Calculated properties

HSE06 hybrid DFT predicts that V_O with added F near the a-SiO2/a-InGaZnO4 interface (2.2 Å from interface 1 on the amorphous InGaZnO4 side) (remark: one site in one model; shallow levels aren't counted) has a lowest-formation-energy charge state across the whole amorphous InGaZnO4 band gap of 1 e.